Simulation summary

hydroxylated α-Al2O3(0001) with a bridging OH density of 15.3 nm⁻², gain peak (mostly the C-H stretch of CH2 bonded to two C) in the infrared difference spectrum (after less before, reacting groups only, field normal to the surface, 20 cm-1 line width) of the step Ru(chd)(CO)3 → Ru(chd)(CO)2* + CO (chd = 1,3-cyclohexadiene), 1.4 nm² supercell by r2SCAN+rVV10 (remark: such values missed their lab check in r2SCAN+rVV10; the product may have lower forms) => harmonic wavenumber 3041 cm-1
(111) surface of CoSi2, terminated by a Si-Co-Si trilayer and initially bare, after adsorbing 0.9 N per square nanometre, reaction 1/2 N2(g) → N(surface), surface unit cell of 1.10 nm² by rev-vdW-DF2//r2SCAN+rVV10 (remark: not checked against measurements; a rebuilt layer, which a real surface needn't reach; r2SCAN+rVV10's magnetism here may be an artefact) => mean reaction energy (from zero up to this coverage) -0.03 eV
gas-phase formation of WO(C2H5)F3 and Al(C2H5)2F from WOF4 and Al(C2H5)3 via ligand exchange by ωB97X-D3(BJ) => reaction entropy at 298 K and 1 bar 17.0 J/(mol K), zero-point contribution to the reaction enthalpy 2.8 kJ/mol
HfO2:(Y,Nb) in the polar Pca2₁ phase, on 6.25% and 6.25% of cation sites respectively, +2% biaxial strain relative to the polar phase's (001) plane, lowest-energy orientation for this phase, one Hf28Y2Nb2O64 SQS cell by DFT (LDA) (remark: not checked against measurements) => energy relative to the polar Pca21 film -11.0 meV per formula unit
InP in F-43m, ordered alloy with Cd on 1 of 8 In sites, neutral In7CdP8 cell of symmetry F-43m, in tension along [111], other stresses relaxed by DFT (r2SCAN) => true tensile stress (at 1% tensile strain) 0.87 GPa, true tensile stress (at 2.5% tensile strain) 2.20 GPa, true tensile stress (at 5% tensile strain) 4.51 GPa, true tensile stress (at 7.5% tensile strain) 6.83 GPa, true tensile stress (at 10% tensile strain) 9.04 GPa, true tensile stress (at 12.5% tensile strain) 10.9 GPa
2H-tungsten disulphide, H_i–Mo_W complex, 2H polytype, at the measured lattice, charge +1, Cs symmetry, local vibrational mode: the 2nd highest of 5 by RPBE => harmonic wavenumber 1576 cm-1
gas-phase ligand exchange Cu(dmap)2 + SiH2I2 → Cu(dmap)I + SiH2IOCH(CH2N(CH3)2)(CH3), dmap: 1-dimethylamino-2-propoxide by transition-state theory with Eckart tunneling on PBE0-D3(BJ)//ωB97X-D3(BJ) (remark: not checked against measurements; part of the path wasn't followed, so the barrier may be higher; overstated, as the saddle lies below the reactants) => log10 of the rate constant in cm³ molecule⁻¹ s⁻¹ (100 °C, high-pressure limit) -9.8, log10 of the rate constant in cm³ molecule⁻¹ s⁻¹ (200 °C, high-pressure limit) -10.5, log10 of the rate constant in cm³ molecule⁻¹ s⁻¹ (300 °C, high-pressure limit) -11.4, log10 of the rate constant in cm³ molecule⁻¹ s⁻¹ (400 °C, high-pressure limit) -12.2
single rhodium atom on the (100) face of iron by RPBE => distance to the nearest Fe atom (at its lowest site) 2.48 Å, height above the clean surface's outermost atom (at its lowest site) 1.46 Å, Bader charge (at its lowest site) -0.62 e, magnitude of its Hirshfeld spin moment (at its lowest site) 1.18 μB
a Si dangling bond (backed by two Si and one O) with added Cl near the interface of SiO2 on Si(001), 1.3 Å into the Si from interface 1 by HISS (remark: one site in one model; the site was built around H, so may be tight; a lower structure may be missing; not checked against measurements) => passivation reaction energy (negative if exothermic) exchanging atoms with Cl2 molecules (Fermi level at mid-gap of Si) -3.13 eV, passivation reaction energy (negative if exothermic) from HCl, releasing 1/2 H2 (Fermi level at mid-gap of Si) -2.11 eV
tetragonal rutile stannic oxide, Ga_Sn, total magnetization (μB): 2 for q = +1, 1 for q = 0, metastable minimum for q = 0 by HISS + one-dimensional multiphonon theory with HSE06 coupling (remark: other routes probably dominate; such values missed their lab check badly, and real capture can be far faster) => direct multiphonon capture cross-section at 300 K (electron capture at charge +1) 3e-23 cm²
zinc-blende aluminum antimonide, Ba_Al, Δμi = 0 for all elements, relative to the elemental phases by r2SCAN+rVV10 with HSE06 band edges (remark: not converged with the cell's size; not checked against measurements) => formation energy with Fermi level in mid gap 0.87 eV, most stable charge with Fermi level in mid gap -1 e
Si₂Ge≡Ge• centre near the SiO2/relaxed Si0.5Ge0.5(001) interface, 0.5 Å into the Si0.5Ge0.5 from interface 2, total charge 0, reaction: Ge-H + H2O → Ge-OH + H2 by RPBE (remark: one path at one site in one model; not checked against measurements) => energy of the initial state relative to the neutral passivated site alone and H2O in the gas 0.30 eV, energy of the transition state relative to the neutral passivated site alone and H2O in the gas 2.39 eV
amorphous mixed oxide of indium, gallium and zinc in the atomic proportions 3:2:1, O atom (bonded to 2 In and 1 Ga; 2.59 Å from the defect) at interstitial H (charge -1; as H on metal; nearest metals In at 1.8 Å, In at 2.2 Å, Ga at 3.0 Å, Zn at 3.6 Å and In at 3.7 Å) by HSE06 on r2SCAN geometries (remark: such values missed their lab check; a learned potential made the glass; usually not the lowest form at this charge; includes a lasting rearrangement of the glass) => quadrupole coupling C_Q of ¹⁷O 6.04 MHz
amorphous InGaO_x (In/Ga = 2/1), In atom (with a share of the trapped electrons; neighbours O at 2.16, 2.19, 2.26, 2.29 and 2.35 Å; nearest metal In at 2.75 Å; 2.08 Å from the defect) at an O vacancy (charge 0; the missing O was bonded to 4 In; nearest metals In at 1.8 Å, In at 2.1 Å, In at 2.3 Å, In at 2.7 Å and Ga at 3.7 Å) by DFT (r2SCAN) (remark: a learned potential made the glass) => gain of s electrons in the atom's sphere (relative to the same atom without the defect) 0.10
AlP (F-43m) with S on 1.56% of the P sites (3.8×10²⁰ cm⁻³), periodic array of neutral dopants, at the undoped r2SCAN lattice, no spin-orbit coupling by HSE06 on r2SCAN geometries (remark: this method missed its lab check) => optical effective mass (undoped host with as many electrons in rigid bands) 0.375 m_e, unscreened plasma energy (undoped host with as many electrons in rigid bands) 1.18 eV
amorphous InGaO_x (In/Ga = 1/2), Ga atom (bonded to 4 O; 3.43 Å from the defect) at an O vacancy (charge 0; the missing O was bonded to 3 Ga; nearest metals Ga at 1.6 Å, Ga at 2.0 Å, Ga at 2.1 Å, In at 3.3 Å and Ga at 3.4 Å) by LAK on r2SCAN geometries (remark: such values missed their lab check; a learned potential made the glass; includes a lasting rearrangement of the glass) => quadrupole coupling C_Q of ⁷¹Ga 19.8 MHz